Calculated properties

Compound & Symmetry & Case & Method & Result \\
\hline
Rb2MnTe2 & C2/c & neutral Mn vacancy, 30-atom cell & PBEsol & net μ$_{spin}$ per cell 23 μB; maximum local spin moment 4.078 μB \\
ScRh$_3$B & Pm$\bar{3}$m & V$_\text{Sc}^{×}$, 40-atom cell, from the pure elements & PBE & defect formation energy 5.62 eV \\